| formula | space group | system | functional | remark | ΔE$_{sub}$ [eV] |
|---|---|---|---|---|---|
| SnCrO$_2$ | R-3m, #166 | F dopant on an O site, sublattice concentration 1/14 | PBEsol | - | 0.13 |
| tetragonal scheelite VBiO$_4$ | I4$_1$/a, #88 | As dopant on a Bi site, sublattice concentration 1/4 | OFR2 | doubtful: it includes the strain energy of another functional's geometry | 1.75 |